First-principles data

DFT (r2SCAN) predicts that Ga3InP2Sb2 (P3m1, #156) (biaxial ε∥ = +1.5%, (0001) plane) has a lowest optical phonon frequency at Γ (imaginary shown as negative) of 40.24 cm⁻¹.